trigonal ordered HgS<sub>0.75</sub>Se<sub>0.25</sub> [P3m1, no. 156] by SevenNet-l3i5 (machine-learned potential) -> lowest Γ-point phonon frequency excluding acoustic modes (imaginary reported as negative) 19.94 cm-1
rhombohedral ordered Sn<sub>0.5</sub>Ge<sub>0.25</sub>Si<sub>0.25</sub> [R3m, no. 160] by PET-OMAD-S (machine-learned potential) -> lowest Γ-point phonon frequency excluding acoustic modes (imaginary reported as negative) 36.33 cm-1
ZrMoS4 [P-6m2] by GFN1-xTB (tight binding) (remark: doubtful: it relaxed to a cell whose proportions differ from the given one's by over 8%) -> lowest Γ-point phonon frequency excluding acoustic modes (imaginary reported as negative) 24.96 cm-1
hexagonal AlI<sub>3</sub>O<sub>9</sub> [P6<sub>3</sub>, no. 173] by DFT-r2SCAN -> lowest Γ-point phonon frequency excluding acoustic modes (imaginary reported as negative) 77.46 cm-1, ⟨ε<sub>∞</sub>⟩ 3.768, isotropically averaged refractive index n(λ → ∞) 1.941, linear birefringence (e-ray index minus o-ray index) -0.089
Ge3Si5 [Amm2], -2.4% uniaxial strain along [010], other dimensions held by DFT-r2SCAN -> lowest Γ-point phonon frequency excluding acoustic modes (imaginary reported as negative) 78.27 cm-1
BN, 2D sheet, strained +2.4% along both in-plane axes by PW91 -> lowest Γ-point phonon frequency excluding acoustic modes (imaginary reported as negative) 813.3 cm-1
trigonal SrGaGeH [P3m1, no. 156] by PET-OMAD-S (machine-learned potential) -> lowest Γ-point phonon frequency excluding acoustic modes (imaginary reported as negative) 113.3 cm-1
hexagonal ScVInC [P-6m2, no. 187] by PET-OMat-S (machine-learned potential) -> lowest Γ-point phonon frequency excluding acoustic modes (imaginary reported as negative) 55.99 cm-1